hybrid DFT (HSE06) gives Mg replacing Ge in A15 Mo3Ge (1/8 substitution) an average DOS within approximately ±0.4 eV of the Fermi level of 0.400 states/eV per atom.

r²SCAN+rVV10 predicts that RuCo2Ni (P4/mmm) has an average DOS within approximately ±0.4 eV of the Fermi level of 0.874 states/eV per atom, a spin polarization P close to the Fermi level of -28.79 % and a largest on-site spin moment of 2.014 Bohr magnetons.

r²SCAN+SOC gives Si6C5Ge (Pm) an average DOS within approximately ±0.4 eV of the Fermi level of 0.080 states/eV per atom.

DFT-PBEsol predicts that neutral N in an interstitial position in RhBi4 (C2/m) (30-atom host supercell) has an average DOS within approximately ±0.4 eV of the Fermi level of 0.505 states/eV per atom.

DFT (r2SCAN) predicts that SrCaPt2SiGe5 (Amm2) has an average DOS within approximately ±0.4 eV of the Fermi level of 0.307 states/eV per atom and a formation energy referenced to the Amm2 phases of Sr2Pt2SiGe5 and Ca2Pt2SiGe5 of 0.575 meV/atom.

HSEsol gives Bi replacing Sb (site 1 of 3) in Al2AsSb (Cm) (1/8 substitution) an average DOS within approximately ±0.4 eV of the Fermi level of 0.253 states/eV per atom.

DFT-PBEsol predicts that O replacing N (site 1 of 7) in ZrTi5NbN7 (Cm) (1/21 substitution) has an average DOS within approximately ±0.4 eV of the Fermi level of 0.412 states/eV per atom.

hybrid DFT (HSE06) gives Mg2VO4 (Fd-3m) an average DOS within approximately ±0.4 eV of the Fermi level of 0.000 states/eV per atom and a largest on-site spin moment of 0.811 Bohr magnetons.

optB88-vdW predicts that YSc2InC (P4/mmm) has an average DOS within approximately ±0.4 eV of the Fermi level of 0.367 states/eV per atom.

DFT-PBEsol predicts that a neutral Zr-on-Cu antisite in Zr4CuP (P4/mcc) (24-atom host supercell) has an average DOS within approximately ±0.4 eV of the Fermi level of 0.854 states/eV per atom.

TASK gives a neutral vacant S site (next to 1 Sn and 2 Ta) in a sheet of TiSn2TaS8 (36-atom host supercell) an average DOS within approximately ±0.4 eV of the Fermi level of 0.224 states/eV per atom.

optB88-vdW gives Nb replacing Rh in L12 TaRh3 (1/24 substitution) an average DOS within approximately ±0.4 eV of the Fermi level of 0.631 states/eV per atom.